Within hybrid DFT (HSE06), Sn₃Pd₄Mg₂ [C2/m, monoclinic] is found to have a calculated band gap of 0.00 eV. LuCu2O4 [I41/a] was studied in hybrid DFT (HSE06), where its calculated band gap equals 1.84 eV. Within hybrid DFT (HSE06), PuYSr₂O₆ [P2₁/c, monoclinic] is found to have a calculated band gap of 3.11 eV. Mg₂Ge₂As₃P [C2, monoclinic] was studied in hybrid DFT (HSE06), where its calculated band gap equals 1.78 eV. NbHf₂Ge₂ [P4/mbm, tetragonal] was studied in DFT (r2SCAN), where its calculated band gap equals 0.00 eV. La2NiPt3Ga4 [P-4m2] was studied in DFT (r2SCAN), where its calculated band gap equals 0.00 eV. TiCu2Au [F-43m] was studied in DFT (r2SCAN), where its calculated band gap equals 0.00 eV. Within DFT (r2SCAN), Zn₅Ir₆Ti [Cmmm, orthorhombic] is found to have a calculated band gap of 0.00 eV. MnHgGeS₃ [Cmcm, orthorhombic] was studied in hybrid DFT (HSE06), where its calculated band gap equals 0.00 eV. Within DFT (r2SCAN), AlZnMg₆ [P6̄m2, hexagonal] is found to have a calculated band gap of 0.00 eV. BiSnBS4 [P21] was studied in hybrid DFT (HSE06), where its calculated band gap equals 2.05 eV. KPb2F5 [Cmcm] was studied in hybrid DFT (HSE06), where its calculated band gap equals 4.96 eV.